DFT results

[r²SCAN+rVV10] CuPtSe4 (C2/m, No. 12): Cu 3d PDOS at E_F (states/eV/Cu atom) = 0.30, Pt 5d PDOS at E_F (states/eV/Pt atom) = 0.19, Se 4p PDOS at E_F (states/eV/Se atom) = 0.47
[r2SCAN] La4AuGa12 (Im-3m, No. 229): La 5d PDOS at E_F (states/eV/La atom) = 0.38, La 4f PDOS at E_F (states/eV/La atom) = 0.11, Au 5d PDOS at E_F (states/eV/Au atom) = 0.066, Ga 4s PDOS at E_F (states/eV/Ga atom) = 0.063, Ga 4p PDOS at E_F (states/eV/Ga atom) = 0.22